| Formula | Symmetry | System | Functional | Remark | γ_surf [J/m²] |
|---|---|---|---|---|---|
| GaTaC2 | R3m | (11-20) surface, 6.9 Å film | GGA-PBEsol | doubtful: it includes the strain energy of another functional's geometry | 2.09 |
| AgPS3 | C2/m | (110) surface, 11.3 Å film | GGA-PBE | - | 0.05 |
| galena (PbS) | Fm-3m | (001) surface, 8.8 Å film | PET-OMat-S (machine-learned potential) | - | 0.24 |
| rock-salt ScC | Fm-3m, no. 225 | (001) slab, 18.5 Å thin film | GGA-PBEsol | - | 1.49 |
| orthorhombic VCoSi | Pnma, no. 62 | (010) slab, 7.0 Å thin film | MACE-MPA-0 (machine-learned potential) | - | 2.70 |
| In2AlPSb2 | Cm | (010) surface, 6.6 Å film | GGA-PBEsol | - | 0.59 |
| Ga3Al2As5 | R3m | (11-20) surface, 4.1 Å film | MACE-MPA-0+D3(BJ) (machine-learned potential) | - | 0.81 |
| trigonal MnSiSb2 | P3m1, no. 156 | (11-20) slab, 8.1 Å thin film | GGA-PBEsol | - | 0.27 |
| tetragonal Ti2Cd | I4/mmm, no. 139 | (110) slab, 4.1 Å thin film | PET-OMat-S (machine-learned potential) | - | 1.42 |
| monoclinic In2GaAl2P5 | Cm, no. 8 | (010) slab, 6.0 Å thin film | PET-OMat-S (machine-learned potential) | - | 0.75 |
| cubic SnS2 | Fd-3m, no. 227 | (001) slab, 10.4 Å thin film | r²SCAN | - | 0.39 |
| orthorhombic TiW | Cmmm, no. 65 | (100) slab, 9.4 Å thin film | r²SCAN+SOC | doubtful: it includes the strain energy of another functional's geometry | 2.85 |